Calculated properties

Q: What does DFT-HSE06 give for CaZn (space group #221)?
A: The density of states within about 0.2 eV of the Fermi level is 0.611 states/eV per atom and the mean Fermi velocity is 7.434 10⁵ m/s.

Q: What does DFT-r2SCAN give for Zr4GaC2P (space group #187)?
A: The density of states within about 0.2 eV of the Fermi level is 0.355 states/eV per atom.

Q: What does WC give for PdNi2Al (space group #123) (pressurized to 5 GPa)?
A: The density of states within about 0.2 eV of the Fermi level is 0.875 states/eV per atom, the mean Fermi velocity is 2.623 10⁵ m/s, the spin polarisation near the Fermi level is -41.91 % and the largest spin moment on one atom is 0.296 μB.

Task: estimate the optB88-vdW result for ordered TaGe0.75Sn0.25 (space group #6).
Answer: density of states within about 0.2 eV of the Fermi level 0.569 states/eV per atom

Q: What does LDA (VWN) give for InGeS (space group #129) (fixed YGeS cell)?
A: The density of states within about 0.2 eV of the Fermi level is 0.363 states/eV per atom.

Q: What does HISS+SOC give for ordered Sr1.5Ca0.5Mg (space group #123)?
A: The density of states within about 0.2 eV of the Fermi level is 0.854 states/eV per atom.

Q: What does r²SCAN+SOC give for Ta2Nb2CN (space group P-3m1) (on the lattice of Ta2Mo2CN)?
A: The density of states within about 0.2 eV of the Fermi level is 0.337 states/eV per atom.

Task: estimate the rSCAN result for Ti2NbSb (space group #123).
Answer: density of states within about 0.2 eV of the Fermi level 0.731 states/eV per atom and mean Fermi velocity 3.385 10⁵ m/s

Q: What does DFT-PBEsol give for CGe2Si2 (space group #44)?
A: The density of states within about 0.2 eV of the Fermi level is 0.092 states/eV per atom, the shear modulus (Hill average) is 65.36 GPa, the Young's modulus (Hill average) is 163.0 GPa, the Poisson's ratio (Hill average) is 0.247, the Vickers hardness (empirical estimate) is 9.869 GPa and the longitudinal speed of sound in a polycrystal is 6.772 km/s.

Q: What does HISS give for NaPd2 (space group #227)?
A: The density of states within about 0.2 eV of the Fermi level is 0.400 states/eV per atom.

Q: What does DFT-PBEsol give for CsVS2 (space group C2/c)?
A: The density of states within about 0.2 eV of the Fermi level is 0.576 states/eV per atom, the spin polarisation near the Fermi level is -48.60 %, the shear modulus (Hill average) is 9.39 GPa, the Young's modulus (Hill average) is 24.41 GPa, the largest spin moment on one atom is 0.334 μB and the Poisson's ratio (Hill average) is 0.300.

Task: estimate the DFT (LDA) result for rhombohedral Sb ((11-20)-plane biaxial strain: -0.5%) (remark: doubtful: the k-mesh, or the interpolation on it, may be too coarse).
Answer: density of states within about 0.2 eV of the Fermi level 0.069 states/eV per atom

Task: estimate the rVV10 result for HfSeTe (space group P3m1) (+2.4% uniaxial strain along [11-20]).
Answer: density of states within about 0.2 eV of the Fermi level 0.228 states/eV per atom, energy relative to the unstrained cell 3.460 meV/atom and uniaxial stress, positive in tension 1.702 GPa

Task: estimate the DFT (LDA) result for LaYGa2 (space group #123).
Answer: density of states within about 0.2 eV of the Fermi level 0.570 states/eV per atom and mean Fermi velocity 3.981 10⁵ m/s

Task: estimate the DFT-PBEsol result for ScNb2Mg (space group P4/mmm) (remark: doubtful: the average over energy may be far from the value at the Fermi level itself, and can even change the other way).
Answer: density of states within about 0.2 eV of the Fermi level 1.165 states/eV per atom

Q: What does rSCAN give for NbPdSi (space group #194)?
A: The density of states within about 0.2 eV of the Fermi level is 0.490 states/eV per atom.

Q: What does DFT-HSE06 give for Ag2Cu3 (space group #12)?
A: The density of states within about 0.2 eV of the Fermi level is 0.226 states/eV per atom.

Task: estimate the WC result for Sb3Se2 (space group #166).
Answer: density of states within about 0.2 eV of the Fermi level 0.619 states/eV per atom

Q: What does LAK give for Hf3Zn2Ga (space group #123)?
A: The density of states within about 0.2 eV of the Fermi level is 0.523 states/eV per atom.

Task: estimate the rev-vdW-DF2 result for Ni3In (space group #194) (-2.4% [1-100] uniaxial strain).
Answer: density of states within about 0.2 eV of the Fermi level 1.138 states/eV per atom, spin polarisation near the Fermi level -38.05 % and largest spin moment on one atom 0.192 μB

Q: What does rSCAN give for ZrAuCuAl (space group #216) (fixed ZrNiCuAl cell)?
A: The density of states within about 0.2 eV of the Fermi level is 0.309 states/eV per atom.

Q: What does DFT (LDA) give for Zr2TaC3 (space group #164)?
A: The density of states within about 0.2 eV of the Fermi level is 0.255 states/eV per atom.

Task: estimate the SCAN result for Mg2Ti2Pd (space group I4/mmm).
Answer: density of states within about 0.2 eV of the Fermi level 1.112 states/eV per atom

Task: estimate the vdW-DF result for La2AgMg (space group Amm2) (remark: doubtful: it relaxed to a cell whose proportions differ from the given one's by over 8%).
Answer: density of states within about 0.2 eV of the Fermi level 1.310 states/eV per atom, mean Fermi velocity 2.131 10⁵ m/s, shear modulus (Hill average) 11.88 GPa, Young's modulus (Hill average) 31.95 GPa, Poisson's ratio (Hill average) 0.345 and longitudinal speed of sound in a polycrystal 3.031 km/s

Q: What does DFT-r2SCAN give for Ti3AuZn2 (space group #99)?
A: The density of states within about 0.2 eV of the Fermi level is 0.552 states/eV per atom, the shear modulus (Hill average) is 46.96 GPa, the Young's modulus (Hill average) is 126.0 GPa, the elastic constant C11 is 156.8 GPa, the elastic constant C12 is 120.4 GPa and the elastic constant C13 is 124.5 GPa.

Q: What does DFT-PBEsol give for Zn3Cu (space group #47)?
A: The density of states within about 0.2 eV of the Fermi level is 0.256 states/eV per atom, the mean Fermi velocity is 10.83 10⁵ m/s, the Drude plasma energy (mean over directions) is 8.963 eV and the resistivity times mean free path, ρλ (mean over directions) is 8.178 10⁻¹⁶ Ω m².

Task: estimate the PBEsol+SOC result for VPbO2 (space group #166).
Answer: density of states within about 0.2 eV of the Fermi level 0.915 states/eV per atom, largest spin moment on one atom 1.665 μB and largest orbital moment on one atom, in size 0.050 μB

Q: What does MS2 give for RhIrNi2Al4 (space group #25)?
A: The density of states within about 0.2 eV of the Fermi level is 0.399 states/eV per atom.

Q: What does DFT-r2SCAN give for BaPdO3 (space group #221)?
A: The density of states within about 0.2 eV of the Fermi level is 0.981 states/eV per atom and the energy relative to the P63mc structure is 165.2 meV/atom.

Task: estimate the DFT-r2SCAN result for LaPt4Pd (space group #187).
Answer: density of states within about 0.2 eV of the Fermi level 0.682 states/eV per atom, Drude plasma energy (mean over directions) 4.504 eV, Drude plasma energy (in the basal plane) 4.055 eV, Drude plasma energy (along c) 5.287 eV, resistivity times mean free path, ρλ (mean over directions) 12.43 10⁻¹⁶ Ω m² and resistivity times mean free path, ρλ (in the basal plane) 16.19 10⁻¹⁶ Ω m²

Q: What does DFT (LDA) give for HfZrIn (space group #129) ((110)-plane biaxial strain: -1.2%)?
A: The density of states within about 0.2 eV of the Fermi level is 0.919 states/eV per atom.

Task: estimate the DFT (LDA) result for PdCu2 (space group #227).
Answer: density of states within about 0.2 eV of the Fermi level 0.344 states/eV per atom